DFT results

Q: What does HSEsol give for BaBi2Nb2O9 [Cmc21]?
A: The mean atomic volume is 13.9 Å^3/atom.

Q: What does r²SCAN+rVV10 give for the (112̄6) surface plane of HgCd₄Se₅ [R3m] (remark: perhaps lowered by a distortion)?
A: The surface formation energy is 0.59 J/m2.

Task: estimate the r2SCAN meta-GGA result for LaSm₂Co [Pnma] (remark: 4f moments left out).
Answer: net magnetic moment μ 0.07 μB per atom

Q: What does r2SCAN meta-GGA give for the (102) surface of Sr-åkermanite (Sr2MgSi2O7) [P-421m] (remark: perhaps lowered by a distortion)?
A: The surface formation energy is 1.15 J/m2.

Task: estimate the r2SCAN meta-GGA result for KPd₅As₃ [Cmcm].
Answer: phonon-limited resistivity at 300 K along the most conductive direction (r2SCAN) 71.74 uOhm cm

Task: estimate the r2SCAN meta-GGA result for Ti₆ZnSn [Pm3̄].
Answer: calculated density 5.73 g/cc, signed distance to the hull of all other phases (positive above) 35 meV per atom, crystal binding energy relative to isolated atoms 4.31 eV atom⁻¹ and density of states at the Fermi energy 1.06 per eV per atom

Task: estimate the r2SCAN meta-GGA result for V₅Al₂C₃ [R3̄m].
Answer: net magnetic moment μ 0.00 μB per atom

Task: estimate the r2SCAN meta-GGA result for barium yttrium oxide [Pnma].
Answer: r2SCAN-calculated ε_inf 4.00

Task: estimate the r²SCAN+rVV10 result for the (111) surface plane of TeSe₅ [C2].
Answer: surface formation energy 0.26 J/m2

Q: What does r2SCAN meta-GGA give for the (110) surface plane of Sr₅Bi₂O₂ [Ima2]?
A: The surface formation energy is 0.61 J/m2.

Q: What does strained cells' stresses (r²SCAN) give for olivine-type Mg2SiS4 [Pnma]?
A: The longitudinal modulus CL as entered in AMSET is 106 GPa.

Q: What does r2SCAN meta-GGA give for Li2Si3O7 [Pbcm]?
A: The bulk modulus K is 75 GPa.